{"formula": "MgHgZn₃Se₅", "sg": "Imm2", "xc": "r2SCAN", "heat of formation [eV atom⁻¹]": -0.83}
{"formula": "SrPbSSe", "sg": "R3m", "xc": "RPA@r2SCAN", "remark": "doubtful: it includes the strain energy of another functional's geometry", "heat of formation [eV atom⁻¹]": -1.55}
{"formula": "Sr2Pt3ZnSb4", "sg": "P-4m2", "xc": "r2SCAN+SOC", "heat of formation [eV atom⁻¹]": -0.76}
{"formula": "UIr₂Si₂", "sg": "P4/nmm", "xc": "LDA", "remark": "not the ground state", "heat of formation [eV atom⁻¹]": -0.73}
{"formula": "DyCo₄Pb₄Sn₂", "sg": "I-42m", "xc": "PBE", "heat of formation [eV atom⁻¹]": -0.01}
{"formula": "Mo₄Al", "sg": "I4/m", "xc": "LDA", "remark": "doubtful: it includes the strain energy of another functional's geometry", "heat of formation [eV atom⁻¹]": -0.10}
{"formula": "L12 TaIr₃", "sg": "Pm-3m", "xc": "OFR2", "heat of formation [eV atom⁻¹]": -0.70}
{"formula": "TaMo₃S₈", "sg": "Imm2", "xc": "rev-vdW-DF2", "heat of formation [eV atom⁻¹]": -1.07}